Calculated properties

GaEt3 adsorbed on bare Cu2O(111), coverage 0.81 per nm², intact by HSE06-D3//r2SCAN+rVV10 (remark: not checked against measurements; partly dissociated, with a bond stretched by over 18%; at best metastable, as a reacted form is lower in r2SCAN+rVV10) -> adsorption energy (negative if bound) -2.22 eV
HI on CO-precovered Ru(0001) (9.8 CO/nm²), lateral cell area: 1.02 nm² by rev-vdW-DF2 (remark: this method missed its lab check on clean surfaces) -> adsorption energy (negative if bound) -0.63 eV
MoF5 on Mo(110) with 10.7 preadsorbed F atoms per nm², lateral cell area: 1.12 nm² by r2SCAN+rVV10//rev-vdW-DF2 (remark: the same calculation in rev-vdW-DF2 missed its lab check on clean surfaces; the layer rearranges into a higher form than its reference, and a lower one may exist; an adsorbed state may be short-lived; it may split as it lands; the layer has a lower arrangement that the search missed) -> adsorption energy (negative if bound) -3.10 eV, change in adsorption energy from the clean surface (positive if weaker) 1.42 eV
cyclohexa-1,3-diene on Ir(111) pre-covered with CO at 5.8 per nm², 1.03 nm² cell, chd: 1,3-cyclohexadiene by RPBE//rev-vdW-DF2 (remark: the same calculation in rev-vdW-DF2 missed its lab check on clean surfaces; the layer rearranges into a higher form than its reference, and a lower one may exist) -> adsorption energy (negative if bound) 0.55 eV, change in adsorption energy from the clean surface (positive if weaker) 1.36 eV
F2 adsorbate on hydroxylated hexagonal wurtzite ZnO(10-10) with surface densities of 3.0 nm⁻² terminal OH, 3.0 nm⁻² bridging OH and 3.0 nm⁻² H2O, molecular adsorption, coverage 0.75 nm⁻² by rev-vdW-DF2//r2SCAN+rVV10 (remark: not checked against measurements; at best metastable, as a reacted form is lower in r2SCAN+rVV10) -> adsorption energy (negative if bound) -0.32 eV
acetic acid adsorbed on hydroxylated α-Al2O3(1-102), with 4.1 terminal OH and 4.1 bridging OH per nm², molecular adsorption, coverage 0.82 nm⁻² by rev-vdW-DF2//r2SCAN+rVV10 (remark: not checked against measurements; a bond of the surface opens) -> adsorption energy (negative if bound) -1.77 eV
Ru(EtCp)2 adsorbed on Al-terminated RuAl(100) precovered with 13.6 H per nm², lateral cell area: 1.61 nm² by RPBE//rev-vdW-DF2 (remark: the same calculation in rev-vdW-DF2 missed its lab check on clean surfaces) -> adsorption energy (negative if bound) 0.02 eV
SiH2Cl2 adsorbed on Rh(100) by rev-vdW-DF2 (remark: this method missed its lab check; some starts fell apart, so it may be short-lived) -> adsorption energy (negative if bound) -0.65 eV, formation energy (against HCl(g), SiH4(g) and H2(g)) -2.24 eV